Within DFT (r2SCAN), cubic Hf6TaN8 (space group #225) is found to have an enthalpy of formation of -1.82 eV per atom. Within DFT (r2SCAN), hexagonal Mg2InB2 (space group #194) is found to have an enthalpy of formation of -0.14 eV per atom. trigonal SrMg5P4 (space group #164) was studied in DFT (r2SCAN), where its enthalpy of formation equals -0.96 eV per atom. tetragonal Fe2O2(SO4) (space group #140) was studied in r2SCAN+U, where its enthalpy of formation equals -1.51 eV per atom. orthorhombic Mg2HgCdS4 (space group #31) was studied in DFT (r2SCAN), where its enthalpy of formation equals -1.08 eV per atom. Within DFT (r2SCAN), trigonal GeSi2O6 (space group #145) is found to have an enthalpy of formation of -2.59 eV per atom. Within DFT (r2SCAN), orthorhombic CaSc4O6 (space group #63) is found to have an enthalpy of formation of -3.47 eV per atom. orthorhombic Ag4Au2Bi (space group #63) was studied in DFT (r2SCAN), where its enthalpy of formation equals 0.00 eV per atom. Within DFT (r2SCAN), trigonal Tm15H4O15F11 (space group #156) is found to have an enthalpy of formation of -3.81 eV per atom. Within PBE0, tetragonal Ba3Bi4O12 (space group #123) is found to have an enthalpy of formation of -1.55 eV per atom. monoclinic CaAlNbO5 (space group #9) was studied in PBE0, where its enthalpy of formation equals -3.08 eV per atom. cubic ScZn3 (space group #221) was studied in DFT (r2SCAN), where its enthalpy of formation equals -0.26 eV per atom.